First-principles data

With r2SCAN, we obtain for Ni6CuIn5 [P-6m2, hexagonal] an a of 5.163 Å and a c lattice constant of 8.498 Å.